Simulation summary

PtAu3 intermetallic in C2/m
functional: HISS
calculated electronic band gap: 0.0 eV

Ca2Au3Si (calcium gold silicide) in Pmm2
functional: PET-OMAD-S (machine-learned potential)
lowest optical-branch frequency at the BZ center (negative for an imaginary mode): 47.07 1/cm

CsLiSe (cesium lithium selenide) in P4/nmm
functional: SCAN
mean atomic volume: 29 Å^3/atom

KNaCu2Te2 in C2/m
functional: r²SCAN
mean atomic volume: 26 Å^3/atom